{"formula": "(011)-oriented Mo₂CoB₂ surface", "sg": "Immm", "case": "outermost layer MoB, subsurface Co", "xc": "r2SCAN", "out-of-plane displacement of outer boron atoms (positive away from the slab centre) [Å]": -0.16, "out-of-plane displacement of outer molybdenum atoms (positive away from the slab centre) [Å]": -0.15}
{"formula": "(0001)-oriented dolomite-type SrSn(BO₃)₂ surface", "case": "outermost layer a half-occupied layer of Sr, subsurface BO₃", "xc": "r2SCAN", "out-of-plane displacement of outer strontium atoms (positive away from the slab centre) [Å]": -0.56}
{"formula": "(100)-oriented half-Heusler TiRhSb surface", "case": "outermost layer a half-occupied layer of Rh, subsurface TiSb", "xc": "r2SCAN", "out-of-plane displacement of outer rhodium atoms (positive away from the slab centre) [Å]": -0.36}
{"formula": "(101)-oriented scheelite-type calcium molybdate surface", "case": "outermost layer CaO, subsurface O", "xc": "r2SCAN", "out-of-plane displacement of outer oxygen atoms (positive away from the slab centre) [Å]": 0.17, "out-of-plane displacement of outer calcium atoms (positive away from the slab centre) [Å]": -0.31}
{"formula": "(111)-oriented Y₄CuTe₂Se surface", "sg": "P2/m", "case": "outermost layer Y, subsurface Y and CuTe₂Se", "xc": "r²SCAN+rVV10", "out-of-plane displacement of outer yttrium atoms (positive away from the slab centre) [Å]": -0.27}
{"formula": "(103)-oriented distrontium rhodate surface", "sg": "I4₁/acd", "case": "outermost layer SrO (out of Sr₂RhO₂), subsurface O, SrRhO (out of Sr₂RhO₂), O, O, Sr₂RhO₂, O, O, Sr₂RhO₂ and O", "xc": "r2SCAN", "out-of-plane displacement of outer strontium atoms (positive away from the slab centre) [Å]": -0.11, "out-of-plane displacement of outer oxygen atoms (positive away from the slab centre) [Å]": -0.17}
{"formula": "Y3In5S12", "sg": "P21/m", "case": "(001) surface, ending in S over InS", "xc": "r2SCAN", "out-of-plane displacement of outer sulfur atoms (positive away from the slab centre) [Å]": 0.38}
{"formula": "Rh3Si4", "sg": "Pnma", "case": "(001) surface, ending in Si over Rh", "xc": "r2SCAN", "out-of-plane displacement of outer silicon atoms (positive away from the slab centre) [Å]": -0.29}